{"compound": "pseudowollastonite-type barium metagermanate", "space_group": "C2/c", "system": "H at an interstitial site", "method": "r²SCAN with HSE06 band edges", "(+1/-1) thermodynamic transition level above the valence band edge [eV]": 3.97, "(+1/-1) thermodynamic transition level below the conduction band edge [eV]": 1.44}
{"compound": "strontium thioaluminate (SrAl2S4)", "space_group": "Fddd", "system": "native S interstitial", "method": "r²SCAN with HSE06 band edges", "number of unpaired electrons (q = +2)": 0.00, "number of unpaired electrons (q = +1)": 1, "number of unpaired electrons (q = 0)": 0.00, "number of unpaired electrons (q = -2)": 0.00}
{"compound": "cubic Y2O3", "space_group": "Ia-3", "system": "Ge on Y's site next to Si on Y's site", "method": "HSE06 hybrid DFT", "metastable (+2/+1) thermodynamic transition level above the valence band edge [eV]": 3.82, "metastable (+2/+1) thermodynamic transition level below the conduction band edge [eV]": 1.84, "metastable (+1/0) thermodynamic transition level above the valence band edge [eV]": 2.78, "metastable (+1/0) thermodynamic transition level below the conduction band edge [eV]": 2.87, "metastable (0/-1) thermodynamic transition level above the valence band edge [eV]": 5.10, "metastable (0/-1) thermodynamic transition level below the conduction band edge [eV]": 0.55}
{"compound": "strontium zinc tungstate (Sr2ZnWO6)", "space_group": "P21/c", "system": "N dopant on an O site, 4e site (0.27, 0.72, 0.03)", "method": "r²SCAN with HSE06 band edges", "remark": "The perfect crystal gains by a distortion that a defect or a carrier set off in another calculation, so it is probably unstable at 0 K, and these numbers are for the undistorted form", "(+3/+2) thermodynamic transition level above the valence band edge [eV]": 1.07, "(+3/+2) thermodynamic transition level below the conduction band edge [eV]": 3.51}